Simulation summary

| Compound | Case | Method | Remark | Eb (positive if bound) vs. interstitial F 4.8 Å into amorphous SiO₂, EF at the valence band maximum of amorphous HfO₂ [eV] | Binding energy of F relative to interstitial F at 4.8 Å into the amorphous SiO₂, positive for bound, EF at the a-HfO₂ midgap [eV] | Eb (positive if bound) vs. interstitial F 4.8 Å into amorphous SiO₂, EF at the conduction band minimum of amorphous HfO₂ [eV] |
|---|---|---|---|---|---|---|
| V_O with added F near the a-HfO₂/a-SiO₂ interface | 1.5 Å into the amorphous SiO2 from interface 1 | r2SCAN meta-GGA | one site in one model; not checked against measurements | 3.47 | 3.47 | 0.29 |